DFT results

Q: What does DFT (r2SCAN) give for TcCoAl [I4mm]?
A: The lattice mismatch strain on Si(001) (best symmetry-preserving match) is 2.8 %, the area of the smallest cell lattice-matched to silicon (001) to within 2% is 89 Å², the epitaxial strain on Si(001) (best simple symmetry-preserving lattice match) is 2.8 % and the epitaxial strain on Si(001) (best simple match) is 2.8 %.

Q: What does DFT (r2SCAN) give for MgGeP2 [I-42d]?
A: The lattice mismatch strain on Si(001) (best symmetry-preserving match) is 5.6 %, the area of the smallest cell lattice-matched to silicon (001) to within 2% is 133 Å², the epitaxial strain on Si(001) (best simple symmetry-preserving lattice match) is 5.56 % and the epitaxial strain on Si(001) (best simple match) is 5.6 %.

Q: What does DFT (r2SCAN) give for intermetallic TcFeAl [I4mm]?
A: The lattice mismatch strain on Si(001) (best symmetry-preserving match) is 6.5 %, the area of the smallest cell lattice-matched to silicon (001) to within 2% is 74 Å², the epitaxial strain on Si(001) (best simple symmetry-preserving lattice match) is 6.5 % and the epitaxial strain on Si(001) (best simple match) is 6.5 %.

Task: estimate the DFT (r2SCAN) result for calcium tin fluoride (CaSnF4) [P4/mmm].
Answer: lattice mismatch strain on Si(001) (best symmetry-preserving match) 2.7 %, epitaxial strain on Si(001) (best simple symmetry-preserving lattice match) 2.7 % and epitaxial strain on Si(001) (best simple match) 2.7 %

Q: What does DFT (r2SCAN) give for chalcopyrite-type ZGP?
A: The lattice mismatch strain on Si(001) (best symmetry-preserving match) is 0.0 %, the area of the smallest cell lattice-matched to silicon (001) to within 2% is 30 Å², the epitaxial strain on Si(001) (best simple symmetry-preserving lattice match) is 0.05 % and the epitaxial strain on Si(001) (best simple match) is 0.0 %.